First-principles data

Sc4CP2 (Pbam), (100) facet, 12.9 Å thin film by r²SCAN → computed band gap Eg 0.00 eV
BaSrAl4O8 (P-31m) by r²SCAN → unit cell dimension a 5.270 Å, cell parameter along the c axis 7.904 Å
TiRu2Ge, (110)-cut slab, thickness ~8 Å, Si replacing the outermost Ge atoms by GGA-PBEsol → workfunction 4.49 eV
magnesium orthovanadate (Cmce), Ag at the Mg position (site 2 of 2), sublattice concentration 1/6 by GGA-PBEsol → total spin moment per cell 1 μB, highest spin moment of any atom 0.423 μB
YHfSb (P4/nmm), (001) facet, 8.1 Å thin film by LDA (VWN) (remark: doubtful: it includes the strain energy of another functional's geometry) → surface energy 0.95 J m-2
Y2PTe (R-3m), (11-20) facet, 8.1 Å thin film by r²SCAN → computed band gap Eg 0.00 eV
Sc4P3S (Cmmm) by r²SCAN → theoretical density 3.416 g/cm^3, ⟨dNN⟩ 2.632 Å, unit cell dimension a 7.491 Å, b-axis lattice constant 10.58 Å, cell parameter along the c axis 3.740 Å, average distance from P to its 6 nearest neighbors 2.637 Å
Sr2ScRuO6 (C2/m), neutral Sc-on-Sr antisite, 30-site supercell by GGA-PBEsol (remark: not the ground state) → density of electronic states g(E) within roughly 0.4 eV on either side of the Fermi level 0.253 states/eV per atom, spin polarization near EF -58.66 %, total spin moment per cell 8 μB, highest spin moment of any atom 1.466 μB
In2SbSe (P4/mmm), (110) facet, 11.9 Å thin film by BEEF-vdW (remark: doubtful) → density of electronic states g(E) within roughly 0.2 eV on either side of the Fermi level 0.326 states/eV per atom
Sc2InN (P63/mmc), (10-10) surface, 5.6 Å film by r²SCAN → workfunction 3.85 eV
Ni2SiO4 (Fd-3m), Ag substituting for Si, 1 in 4 by r2SCAN+rVV10 → total spin moment per cell 13 μB, highest spin moment of any atom 1.613 μB
AuAg2 (Immm), Cd substituting for Au, 1 in 9 by HSE (remark: doubtful) → ΔE_sub -0.06 eV
Ba3Ga2, (110)-cut slab, thickness ~12 Å, Ca replacing the outermost Ba atoms by GGA-PBEsol → density of electronic states g(E) within roughly 0.2 eV on either side of the Fermi level 0.843 states/eV per atom
NiFe (I4_1/amd), (001) facet, 12.4 Å thin film by HSE (remark: doubtful) → workfunction 4.34 eV
MgPd2Ga (P6_3/mmc), neutral Mg monovacancy, 32-atom cell, μi = μi(pure element) by PET-MAD-S 1.6 (machine-learned potential) → energy of formation 2.56 eV
BaInAgSSe2 (Cmcm) by HSE → enthalpy of formation -1.04 eV per atom